{"compound": "scheelite-type O4SiZr", "system": "neutral Si vacancy, μ_Si at the Si-rich limit", "method": "DFT (r2SCAN)", "ΔEf [eV]": 13.47}